Computed values

## α-cristobalite SiO2(101) with 4.9 single silanols per nm², band of the O-H stretch of weakly hydrogen-bonded OH bonded to Si (the lower in wavenumber of 2 such; one mode per cell) at the reacting site before the step O-H* + Hf(OEt)4 → O-Hf(OEt)3* + EtOH, 1.6 nm² cell
r2SCAN+rVV10 results
remark: such values missed their lab check in r2SCAN+rVV10
harmonic frequency: 3697 1/cm
harmonic wavenumber ν̃ of the deuterated analogue (D instead of H): 2693 1/cm